- rhombohedral Sb2Te3 (R-3m), scheme: MBD-FI, parts: layers: HSE06 without dispersion (on r2SCAN+D4's structures) HSE06 exfoliation energy without dispersion correction 1.7 meV Å⁻²
- Al3Pm8N6 (P-3m1): r2SCAN shear modulus 74 GPa, Young's modulus E 182 GPa
- SmIrIn (P-62m): r2SCAN average volume per atom 21.9 Å3/atom
- Ag47TlS24(101) surface (Pm), alt. termination: r2SCAN surface energy per unit area 0.26 J m-2